Q: What does r2SCAN+rVV10 give for the reaction F* + BF2* → BF3 (ligand's removal by a reducing agent's fragment; following BF3 → BF2* + F*; the grafted B is bonded to one Ir of the surface) on unpassivated Ir(111) surface (A = 1.02 nm² per surface cell) (remark: not checked against measurements)?
A: The reaction energy to the separated products is -0.52 eV, the reaction energy with products still adsorbed is -0.85 eV and the desorption energy of the gas-phase product is 0.33 eV.